{"compound": "wurtzite AlN(10-10) surface", "space_group": "P6₃mc", "system": "16.2 Å thick layer", "method": "vdW-DF-cx", "ionization potential [eV]": 5.68, "expt.": "AlN (P63mc): ionisation energy 9.5 eV (air-exposed epitaxial film, unchanged after sputter and anneal, synchrotron ARUPS)"}
{"compound": "TiTaC₂", "space_group": "Pmmn", "system": "Hf incorporated on the Ti sublattice (Hf_Ti), 1 in every 8 substituted", "method": "PBEsol", "substitutional energy [eV]": 0.14}
{"compound": "LiAuI₄", "space_group": "P2₁/c", "system": "two-dimensional crystal, 1 ML", "method": "r2SCAN+D3(BJ)", "remark": "doubtful: it includes the strain energy of another functional's geometry", "E_form [eV atom⁻¹]": -0.68}
{"compound": "CdHg₂S₃", "space_group": "P3m1", "system": "Li incorporated on the Cd sublattice (Li_Cd), 1 in every 4 substituted", "method": "HSE06", "theoretical largest eigenvalue gap in the neighborhood of the Fermi level [eV]": 0.933, "theoretical energy gap between occupied and unoccupied states [eV]": 0.000}
{"compound": "MoSe2", "system": "sheet", "method": "PBEsol", "ionization potential [eV]": 5.36}
{"compound": "Ru₂P(111) surface", "space_group": "Fm-3m", "system": "9.5 Å thick layer", "method": "r2SCAN", "γ_surf [J m⁻²]": 1.91}
{"compound": "ScInN2", "space_group": "C2/m", "method": "LDA", "remark": "doubtful", "orientationally averaged effective hole mass (harmonic average) [m0]": 0.588}
{"compound": "ilmenite-type MgSnO₃", "method": "PBEsol", "V/N [Å^3/atom]": 11.4}
{"compound": "Ba2H6CoO6", "space_group": "P21/c", "system": "neutral H vacancy (site 3 of 3), 30-atom cell, from the pure elements", "method": "PBE", "formation enthalpy [eV]": 0.76}
{"compound": "Li3N", "space_group": "P6/mmm", "system": "neutral Li vacancy (6-fold site), 32-atom cell", "method": "r2SCAN", "largest on-site spin moment [Bohr magnetons]": 0.322}
{"compound": "C15 HfW₂", "system": "Y incorporated on the Hf sublattice (Y_Hf), 1 in every 8 substituted", "method": "PBEsol", "N(E) within ~0.4 eV of EF [states/eV per atom]": 0.511}
{"compound": "ScIrAs", "space_group": "P31m", "system": "neutral N interstitial (Nᵢ), relative to the pure elements, supercell of 27 atoms", "method": "PBEsol", "formation enthalpy [eV]": 0.21}